HSE06 hybrid DFT run on orthorhombic CdCu₂GeSe₄(1 1 0) slab, 10.4 Å film finished: surface energy = 0.2 J/m²
r2SCAN meta-GGA run on Zn₃STe₂(0 1 0) slab (space group Imm2), 12.4 Å film finished: ionization energy = 5.4 eV
r2SCAN meta-GGA run on Sc2InAlN4 (space group P4mm), Ca substituting for Sc (site 2 of 2), 1 in 8 finished: a = 3.192 Å, unit-cell edge length c = 8.811 Å, average nearest-neighbor distance at the 6-coordinate dopant site = 2.375 Å, change in average atomic volume = 1.437 %
r2SCAN+D3(BJ)-ATM run on Cu₃Fr₃As₂ (space group R3̄m), Ge_As, 1 in 8 finished: substitution energy = 1.7 eV
GGA-PBEsol run on AlAgS₂ (space group P3m1), Sn_Al, 1 in 9 finished: substitution energy = 2.3 eV
r2SCAN meta-GGA run on Al₂Ga₃N₂P₃(1 0 0) slab (space group I4̄m2), 7.2 Å film finished: average nearest-neighbour interatomic distance = 2.067 Å, z_max − z_min of the slab's atomic positions = 6.088 Å, shortest interatomic distance = 1.858 Å
vdW-DF2 run on stannite ZnCu₂SiTe₄ (space group I4̄2m), Ti_Zn, 1 in 5 (remark: doubtful: the moment doesn't fit the electron count, so bands are partly filled on this k-mesh) finished: net μ_spin per cell = 1.698 μ_B, maximum local spin moment = 1.240 μ_B
GGA-PBEsol run on ordered In₀.₆Al₀.₄P (space group C2/m), Zn_Al, 1 in 6 finished: substitution energy = 1.0 eV
r2SCAN meta-GGA run on TaHfN (space group P4/nmm) finished: volume = 14 Å3/atom
r2SCAN meta-GGA run on MoTa₇ (space group Im3̄m), neutral V_Ta (next to 8 Ta), 32-atom cell finished: average nearest-neighbor outward relaxation at the defect site = -0.127 Å, largest atomic shift in the host crystal = 0.128 Å
DFT-LDA run on InGaS2Se (space group Cm), (010) surface, 7.6 Å film (remark: doubtful: it includes the strain energy of another functional's geometry) finished: surface energy = 0.4 J/m²
optB88-vdW run on AlSiO₃, film with its surfaces parallel to the (101̄0) planes, about 8 Å thick (on the ordered crystal's own axes), with Te for the outermost O finished: calculated energy gap = 0.7 eV
mBEEF run on Cr₃TiC₂N₂ (space group C2/m) finished: calculated energy gap = 0.0 eV
WC run on Sr4Zn (space group I4/m), (101) surface, 3.7 Å film finished: ionization energy = 1.0 eV
GGA-PBEsol run on Zn2GeSiN4 (space group Pm), neutral Ge-on-Zn antisite (4-fold site), 32-atom cell, from the pure elements finished: ΔEf = 2.4 eV
HSE06 hybrid DFT run on ZnHfN2 (space group I-42d) (remark: doubtful) finished: hole conductivity effective mass (directional harmonic mean) = 1.043 m0